When BaRhSi (P213, #198) is calculated with OFR2 (remark: doubtful: it includes the strain energy of another functional's geometry), the formation energy is -0.70 eV per atom. When Ba2TiNbO6 (P4/mmm) is calculated with r²SCAN+rVV10 (remark: doubtful: it includes the strain energy of another functional's geometry), the formation energy is -3.34 eV per atom. We ran PET-OMat-S (machine-learned potential) on WHfSi3C5 (P3m1, #156) and found that its formation energy is 0.09 eV per atom. When SiSn (Fm-3m, #225) is calculated with MACE-MPA-0 (machine-learned potential), the formation energy is 0.32 eV per atom. We ran PBEsol on Ta3GeN (Cmcm) and found that its formation energy is -0.74 eV per atom. We ran r2SCAN on BeAu2GeO4 (I-4) and found that its formation energy is -1.12 eV per atom. We ran PBEsol on Cu10AlPt (P-62m) and found that its formation energy is -0.10 eV per atom. When CaMgV4O10 (Amm2, #38) is calculated with HSE06, the formation energy is -2.76 eV per atom. We ran r²SCAN+D3(BJ) on C18H10Cl2O2S2 (P21/c, #14) and found that its formation energy is -0.16 eV per atom. When SrCuSe2 (Cmcm, #63) is calculated with vdW-DF-cx (remark: doubtful: it includes the strain energy of another functional's geometry), the formation energy is -1.05 eV per atom. We ran HSE06 on HfNb3Mo3Al (R3, #146) (remark: doubtful: it includes the strain energy of another functional's geometry) and found that its formation energy is -0.11 eV per atom. We ran SCAN+rVV10 on Al3B5N5Sb3 (P3m1, #156) and found that its formation energy is 0.11 eV per atom. We ran r²SCAN+D3(BJ) on Sn2TiS2Se4 (P3m1, #156) and found that its formation energy is -0.76 eV per atom. When CaRu2BGe2 (P4/mmm, #123) is calculated with RPA@r²SCAN, the formation energy is -0.42 eV per atom. We ran rSCAN on Co2PtNiSi2 (P-4m2, #115) and found that its formation energy is -0.36 eV per atom. When Sn4B2TeSe (P-6m2) is calculated with SCAN (remark: doubtful: it includes the strain energy of another functional's geometry), the formation energy is 0.41 eV per atom.